Simulation summary

ordered Hf0.5Zr0.5O2 (Pc, no. 7), (Va_O + Sr_Hf) complex, atomically ordered alloy, global-minimum geometry for each charge state q | DFT-r2SCAN (remark: not checked against measurements) | relaxation volume (charge 0) 9.3 Å³ | slope of the formation energy with tensile biaxial strain in the (001) plane (charge 0) -113 meV/% | slope of the formation energy with tensile strain under uniaxial stress along [100] (charge 0) -60 meV/%
4H-SiC, pair made of a native carbon interstitial and a vanadium-on-silicon substitution, minimum-energy configuration at every charge state | DFT-r2SCAN (remark: not checked against measurements) | relaxation volume (charge -1, Fermi level at the valence band top) 14.0 Å³ | relaxation volume (charge -1, Fermi level at the conduction band bottom) 13.6 Å³ | slope of the formation energy with tensile biaxial strain in the (001) plane (charge -1, Fermi level at the valence band top) -159 meV/% | slope of the formation energy with tensile strain under uniaxial stress along [100] (charge -1, Fermi level at the valence band top) -64 meV/%
diamond-cubic Ge, (F_i + Va_Ge) complex, minimum-energy configuration at every charge state | DD-r2SCAN (remark: the spin is unsure) | relaxation volume (charge -1, Fermi level at the valence band top) -1.9 Å³ | relaxation volume (charge -1, Fermi level at the conduction band bottom) -9.6 Å³ | slope of the formation energy with tensile biaxial strain in the (001) plane (charge -1, Fermi level at the valence band top, minimum over orientations) -4 meV/% | slope of the formation energy with tensile biaxial strain in the (001) plane (charge -1, Fermi level at the valence band top, maximum over orientations) 42 meV/% | slope of the formation energy with tensile strain under uniaxial stress along [110] (charge -1, Fermi level at the valence band top, minimum over orientations) -35 meV/% | slope of the formation energy with tensile strain under uniaxial stress along [110] (charge -1, Fermi level at the valence band top, maximum over orientations) 60 meV/%
WC (P-6m2, no. 187), Ar_i, another low-energy configuration, substitutional Ar on the C sublattice with the ejected C left off-lattice, Ar with 6 W and 8 C neighbors and 0.17 Å from the closest C site of the perfect crystal | DFT-r2SCAN (remark: rough, from a coarse k-mesh) | relaxation volume 21.0 Å³
alpha-GaN, (Cd_Ga + Ca_Ga) complex, minimum-energy configuration at every charge state | HSEsol (remark: the spin is unsure; not checked against measurements) | relaxation volume (charge 0) 18.8 Å³ | slope of the formation energy with tensile biaxial strain in the (001) plane (charge 0) -452 meV/% | slope of the formation energy with tensile strain under uniaxial stress along [100] (charge 0) -151 meV/%
zinc-blende InP, Pd_In, minimum-energy configuration at every charge state | DFT-r2SCAN (remark: the spin is unsure) | relaxation volume (charge 0) -12.5 Å³ | slope of the formation energy with tensile biaxial strain in the (001) plane (charge 0) 48 meV/% | slope of the formation energy with tensile strain under uniaxial stress along [110] (charge 0) 24 meV/%
cubic Sc2O3, (Va_Sc + N_O) complex, minimum-energy configuration at every charge state | DD-r2SCAN (remark: not checked against measurements) | relaxation volume (charge +1, Fermi level at the valence band top) 0.5 Å³ | relaxation volume (charge +1, Fermi level at the conduction band bottom) 1.8 Å³
HfO2 (Pca21), N on O's site next to Sr on Hf's site, in its lowest form at each charge | DFT-r2SCAN (remark: not checked against measurements) | relaxation volume (charge -1, Fermi level at the valence band top) 13.9 Å³ | relaxation volume (charge -1, Fermi level at the conduction band bottom) 12.1 Å³ | slope of the formation energy with tensile biaxial strain in the (001) plane (charge -1, Fermi level at the valence band top) -203 meV/% | slope of the formation energy with tensile strain under uniaxial stress along [100] (charge -1, Fermi level at the valence band top) -77 meV/%
Si-I, (O_i + Se_Si) complex, minimum-energy configuration at every charge state | DFT-HSE06 | relaxation volume (charge 0) 15.0 Å³ | slope of the formation energy with tensile biaxial strain in the (001) plane (charge 0, minimum over orientations) -135 meV/% | slope of the formation energy with tensile biaxial strain in the (001) plane (charge 0, maximum over orientations) -76 meV/% | slope of the formation energy with tensile strain under uniaxial stress along [110] (charge 0, minimum over orientations) -101 meV/% | slope of the formation energy with tensile strain under uniaxial stress along [110] (charge 0, maximum over orientations) -20 meV/%
BN (F-43m, no. 216), (S_N + C_B) complex, minimum-energy configuration at every charge state | DFT-HSE06 (remark: not checked against measurements) | relaxation volume (charge +1, Fermi level at the valence band top) 9.3 Å³ | relaxation volume (charge +1, Fermi level at the conduction band bottom) 9.8 Å³ | slope of the formation energy with tensile biaxial strain in the (001) plane (charge +1, Fermi level at the valence band top) -364 meV/% | slope of the formation energy with tensile strain under uniaxial stress along [110] (charge +1, Fermi level at the valence band top, minimum over orientations) -225 meV/% | slope of the formation energy with tensile strain under uniaxial stress along [110] (charge +1, Fermi level at the valence band top, maximum over orientations) -143 meV/%
zinc-blende GaP, Sn_P, minimum-energy configuration at every charge state | DFT-r2SCAN (remark: not checked against measurements) | relaxation volume (charge 0) 15.6 Å³ | slope of the formation energy with tensile biaxial strain in the (001) plane (charge 0) -98 meV/% | slope of the formation energy with tensile strain under uniaxial stress along [110] (charge 0, minimum over orientations) -70 meV/% | slope of the formation energy with tensile strain under uniaxial stress along [110] (charge 0, maximum over orientations) -26 meV/%
C (Fd-3m, no. 227), (Sn_C + Al_C) complex, minimum-energy configuration at every charge state | DD-r2SCAN (remark: the pair may not be bound) | relaxation volume (charge -1, Fermi level at the valence band top) 24.7 Å³ | relaxation volume (charge -1, Fermi level at the conduction band bottom) 23.8 Å³ | slope of the formation energy with tensile biaxial strain in the (001) plane (charge -1, Fermi level at the valence band top, minimum over orientations) -1366 meV/% | slope of the formation energy with tensile biaxial strain in the (001) plane (charge -1, Fermi level at the valence band top, maximum over orientations) -1142 meV/% | slope of the formation energy with tensile strain under uniaxial stress along [110] (charge -1, Fermi level at the valence band top, minimum over orientations) -749 meV/% | slope of the formation energy with tensile strain under uniaxial stress along [110] (charge -1, Fermi level at the valence band top, maximum over orientations) -475 meV/%
alpha-quartz SiO2, (Mg_Si + Ge_Si) complex, minimum-energy configuration at every charge state | DD-r2SCAN (remark: not checked against measurements) | relaxation volume (charge -2, Fermi level at the valence band top) 17.4 Å³ | relaxation volume (charge -2, Fermi level at the conduction band bottom) -23.9 Å³ | slope of the formation energy with tensile biaxial strain in the (001) plane (charge -2, Fermi level at the valence band top) -90 meV/% | slope of the formation energy with tensile strain under uniaxial stress along [100] (charge -2, Fermi level at the valence band top, minimum over orientations) -57 meV/% | slope of the formation energy with tensile strain under uniaxial stress along [100] (charge -2, Fermi level at the valence band top, maximum over orientations) -9 meV/%
HfB2 (P6/mmm), C migration by the interstitial mechanism, at the highest saddle for diffusion within the (001) plane, C next to 2 B, host B displaced off the lattice sites | DFT-r2SCAN (remark: rough, from a coarse k-mesh) | relaxation volume 11.1 Å³
α-Ti (P6_3/mmc, no. 194), (Va_Ti + Nb_Ti) complex, at the lowest point of the migration energy curve | DFT-r2SCAN (remark: a rival form or path lies close; the same calculation in PBEsol missed its lab check) | relaxation volume -5.6 Å³
β-Si3N4 (P6_3/m, no. 176), (Ge_Si + B_Si) complex, minimum-energy configuration at every charge state | DFT-r2SCAN (remark: not checked against measurements) | relaxation volume (charge 0) -2.7 Å³
hexagonal GeO2, Mg_Ge, minimum-energy configuration at every charge state | DFT-r2SCAN (remark: not checked against measurements) | relaxation volume (charge -1, Fermi level at the valence band top) 7.0 Å³ | relaxation volume (charge -1, Fermi level at the conduction band bottom) 0.4 Å³
α-Al2O3, (C_O + C_Al) complex, minimum-energy configuration at every charge state | DFT-HSE06 (remark: not checked against measurements) | relaxation volume (charge 0) 3.1 Å³
monoclinic ZrO2 (P21/c), Mg on Zr's site next to N on O's site, in its lowest form at each charge | DFT-HSE06 (remark: not checked against measurements) | relaxation volume (charge +2, Fermi level at the valence band top) 5.1 Å³ | relaxation volume (charge +2, Fermi level at the conduction band bottom) 4.0 Å³
rutile SnO2 (P4_2/mnm, no. 136), (Al_Sn + Al_Sn) complex, minimum-energy configuration at every charge state | DFT-r2SCAN (remark: not checked against measurements) | relaxation volume (charge -1, Fermi level at the valence band top) -15.1 Å³ | relaxation volume (charge -1, Fermi level at the conduction band bottom) -23.7 Å³
wurtzite AlN, (Sc_Al + Hf_Al) complex, minimum-energy configuration at every charge state | DFT-r2SCAN (remark: not checked against measurements) | relaxation volume (charge +1, Fermi level at the valence band top) 14.8 Å³ | relaxation volume (charge +1, Fermi level at the conduction band bottom) 21.6 Å³ | slope of the formation energy with tensile biaxial strain in the (001) plane (charge +1, Fermi level at the valence band top) -302 meV/% | slope of the formation energy with tensile strain under uniaxial stress along [100] (charge +1, Fermi level at the valence band top, minimum over orientations) -112 meV/% | slope of the formation energy with tensile strain under uniaxial stress along [100] (charge +1, Fermi level at the valence band top, maximum over orientations) -105 meV/%
zinc-blende ZnSe, Au_Zn, minimum-energy configuration at every charge state | DFT-HSE06 (remark: not checked against measurements) | relaxation volume (charge +1, Fermi level at the valence band top) 7.5 Å³ | relaxation volume (charge +1, Fermi level at the conduction band bottom) 19.1 Å³ | slope of the formation energy with tensile biaxial strain in the (001) plane (charge +1, Fermi level at the valence band top, minimum over orientations) -56 meV/% | slope of the formation energy with tensile biaxial strain in the (001) plane (charge +1, Fermi level at the valence band top, maximum over orientations) -9 meV/% | slope of the formation energy with tensile strain under uniaxial stress along [110] (charge +1, Fermi level at the valence band top, minimum over orientations) -56 meV/% | slope of the formation energy with tensile strain under uniaxial stress along [110] (charge +1, Fermi level at the valence band top, maximum over orientations) 0 meV/%
zinc-blende AlAs (F-43m), Fe on Al's site, in its lowest form at each charge | DFT-r2SCAN (remark: not checked against measurements) | relaxation volume (charge -1, Fermi level at the valence band top) 0.5 Å³ | relaxation volume (charge -1, Fermi level at the conduction band bottom) 3.6 Å³ | slope of the formation energy with tensile biaxial strain in the (001) plane (charge -1, Fermi level at the valence band top) -2 meV/% | slope of the formation energy with tensile strain under uniaxial stress along [110] (charge -1, Fermi level at the valence band top) -1 meV/%
zinc-blende GaAs (F-43m, no. 216), (O_As + Be_Ga) complex, minimum-energy configuration at every charge state | DFT-r2SCAN | relaxation volume (charge 0) -25.0 Å³ | slope of the formation energy with tensile biaxial strain in the (001) plane (charge 0) 129 meV/% | slope of the formation energy with tensile strain under uniaxial stress along [110] (charge 0, minimum over orientations) 21 meV/% | slope of the formation energy with tensile strain under uniaxial stress along [110] (charge 0, maximum over orientations) 106 meV/%